DFT results

DFT (r2SCAN) predicts that an O atom (bonded to 2 Ga and 1 Zn; 2.91 Å from the defect) at interstitial H (charge -1; as H on metal; nearest metals Ga at 1.6 Å, Zn at 2.2 Å, Zn at 2.6 Å, Ga at 3.1 Å and Ga at 3.2 Å) in amorphous indium gallium zinc oxide with an atomic ratio of In:Ga:Zn = 1:2:1 (remark: such values missed their lab check; a learned potential made the glass; usually not the lowest form at this charge; includes a lasting rearrangement of the glass) has a quadrupole coupling C_Q of ¹⁷O of 5.03 MHz and a field-gradient asymmetry η of 0.53.
HSE06 on r2SCAN geometries predicts that an O atom (bonded to 3 In and 1 Zn at 2.00 to 2.27 Å) in amorphous indium gallium zinc oxide with an atomic ratio of In:Ga:Zn = 5:1:3 (non-defective cell, melt-quench realization 6) (remark: such values missed their lab check; a learned potential made the glass) has a quadrupole coupling C_Q of ¹⁷O of -2.21 MHz.
DFT (r2SCAN) gives an O atom (bonded to 4 In at 2.07 to 2.25 Å) in In-Ga-O in the amorphous phase (In:Ga at. ratio 1:1) (non-defective cell, melt-quench realization 8) (remark: such values missed their lab check; a learned potential made the glass; the sign means little, as η is near 1) a quadrupole coupling C_Q of ¹⁷O of 2.61 MHz and a field-gradient asymmetry η of 0.99.
DFT (r2SCAN) predicts that an O atom (bonded to 3 In and 2 Zn; 3.43 Å from the defect) at interstitial H (charge +1; as a hydroxyl; nearest metals Ga at 2.4 Å, Zn at 2.7 Å, In at 2.7 Å, Ga at 2.8 Å and In at 3.2 Å) in amorphous indium gallium zinc oxide with an atomic ratio of In:Ga:Zn = 3:2:1 (remark: such values missed their lab check; a learned potential made the glass) has a quadrupole coupling C_Q of ¹⁷O of -3.20 MHz and a field-gradient asymmetry η of 0.19.
DFT (r2SCAN) gives an O atom (bonded to 3 In and 1 Ga at 1.98 to 2.27 Å) in In-Ga-O in the amorphous phase (In:Ga at. ratio 2:1) (non-defective cell, melt-quench realization 8) (remark: such values missed their lab check; a learned potential made the glass) a quadrupole coupling C_Q of ¹⁷O of 2.89 MHz and a field-gradient asymmetry η of 0.61.
LAK on r2SCAN geometries predicts that an O atom (bonded to 1 Ga and 2 Zn; 3.77 Å from the defect) at an O vacancy holding one H (charge -1; as H on metal; the missing O was bonded to 1 Ga and 3 Zn; nearest metals Ga at 1.8 Å, Zn at 2.1 Å, Zn at 2.2 Å, Zn at 2.8 Å and Zn at 3.2 Å) in amorphous Ga-Zn oxide (Ga:Zn = 1:2) (remark: such values missed their lab check; a learned potential made the glass; metals trap two of the electrons, and in HSE06 such forms are almost never as stable as charge +1; the sign means little, as η is near 1) has a quadrupole coupling C_Q of ¹⁷O of -4.25 MHz.
HSE06 on r2SCAN geometries predicts that an O atom (bonded to 1 In and 2 Ga at 1.84 to 2.17 Å) in amorphous indium gallium zinc oxide with an atomic ratio of In:Ga:Zn = 1:4:1 (non-defective cell, melt-quench realization 5) (remark: such values missed their lab check; a learned potential made the glass) has a quadrupole coupling C_Q of ¹⁷O of 6.38 MHz.
HSE06 on r2SCAN geometries predicts that an O atom (bonded to 3 In; 3.33 Å from the defect) at interstitial H (charge +1; as a hydroxyl; nearest metals Ga at 2.5 Å, In at 2.6 Å, In at 2.9 Å, In at 3.0 Å and In at 3.1 Å) in amorphous In-Ga oxide (In:Ga = 3:1) (remark: such values missed their lab check; a learned potential made the glass) has a quadrupole coupling C_Q of ¹⁷O of 3.68 MHz.
HSE06 on r2SCAN geometries predicts that an O atom (bonded to 3 Zn; 1.67 Å from the defect) at interstitial H (charge -1; as a hydroxyl; nearest metals Zn at 2.2 Å, Zn at 2.5 Å, Zn at 2.6 Å, In at 2.8 Å and In at 2.9 Å) in In-Zn-O in the amorphous phase (In:Zn at. ratio 1:2) (remark: such values missed their lab check; a learned potential made the glass; it may ionize in a larger cell; metals trap two of the electrons, and in HSE06 such forms are almost never as stable as charge +1) has a quadrupole coupling C_Q of ¹⁷O of 4.59 MHz.
DFT (r2SCAN) predicts that an O atom (bonded to 2 In and 2 Zn at 1.94 to 2.15 Å) in amorphous indium gallium zinc oxide with an atomic ratio of In:Ga:Zn = 2:1:2 (non-defective cell, melt-quench realization 5) (remark: such values missed their lab check; a learned potential made the glass) has a quadrupole coupling C_Q of ¹⁷O of -1.57 MHz and a field-gradient asymmetry η of 0.54.
HSE06 on r2SCAN geometries gives an O atom (bonded to 5 Zn at 1.99 to 2.34 Å) in Ga-Zn-O in the amorphous phase (Ga:Zn at. ratio 1:5) (non-defective cell, melt-quench realization 5) (remark: such values missed their lab check; a learned potential made the glass) a quadrupole coupling C_Q of ¹⁷O of -1.14 MHz.
LAK on r2SCAN geometries gives an O atom (bonded to 1 In and 2 Ga; 2.95 Å from the defect) (the lower in coupling of 2 such) at an O vacancy holding one H (charge +1; as H on metal; the missing O was bonded to 2 In and 1 Ga; nearest metals Ga at 1.9 Å, In at 2.7 Å, Ga at 3.0 Å, Ga at 3.2 Å and In at 3.2 Å) in In-Ga-O in the amorphous phase (In:Ga at. ratio 1:2) (remark: such values missed their lab check; a learned potential made the glass) a quadrupole coupling C_Q of ¹⁷O of 4.74 MHz.
HSE06 on r2SCAN geometries predicts that an O atom (bonded to 2 Ga and 1 Zn; 2.02 Å from the defect) at interstitial H (charge +1; as a hydroxyl; nearest metals In at 2.6 Å, Zn at 2.7 Å, In at 2.8 Å, In at 2.8 Å and Ga at 2.9 Å) in amorphous indium gallium zinc oxide with an atomic ratio of In:Ga:Zn = 5:1:6 (remark: such values missed their lab check; a learned potential made the glass) has a quadrupole coupling C_Q of ¹⁷O of 4.70 MHz.
LAK on r2SCAN geometries predicts that an O atom (neighbours Zn at 1.94 Å (which has 4 O), Zn at 2.00 Å (4 O), In at 2.14 Å (5 O), Zn at 2.18 Å (4 O); 2.32 Å from the defect) at an O vacancy holding two H (charge 0; as two H on metals; the missing O was bonded to 3 In and 1 Zn; nearest metals In at 2.0 Å, Zn at 2.3 Å, In at 2.5 Å, In at 2.5 Å and Zn at 2.6 Å) in amorphous indium gallium zinc oxide with an atomic ratio of In:Ga:Zn = 2:1:3 (remark: such values missed their lab check; a learned potential made the glass) has a quadrupole coupling C_Q of ¹⁷O of 1.97 MHz and a field-gradient asymmetry η of 0.55.
HSE06 on r2SCAN geometries gives an O atom (bonded to 1 In, 1 Ga and 1 Zn; 3.48 Å from the defect) at an O vacancy with one H 4.0 Å away (charge -1; as H on metal; the missing O was bonded to 2 In and 1 Ga; the metals nearest to the vacant site are Zn at 1.7 Å, In at 2.0 Å, In at 2.5 Å, Zn at 3.0 Å and Ga at 3.5 Å) in melt-quenched amorphous InGaZnO4 (quench rate 270 K/ps) (remark: such values missed their lab check; a learned potential made the glass; it may ionize in a larger cell; metals trap two of the electrons, and in HSE06 such forms are almost never as stable as charge +1; the sign means little, as η is near 1) a quadrupole coupling C_Q of ¹⁷O of 3.87 MHz.
LAK on r2SCAN geometries predicts that an O atom (bonded to 4 Ga; 2.83 Å from the defect) at an O vacancy holding one H (charge -1; as H on metal; the missing O was bonded to 1 In and 2 Ga; nearest metals Ga at 1.4 Å, Ga at 1.6 Å, In at 2.4 Å, Ga at 2.8 Å and Ga at 3.4 Å) in In-Ga-O in the amorphous phase (In:Ga at. ratio 1:5) (remark: such values missed their lab check; a learned potential made the glass; metals trap two of the electrons, and in HSE06 such forms are almost never as stable as charge +1) has a quadrupole coupling C_Q of ¹⁷O of 2.08 MHz.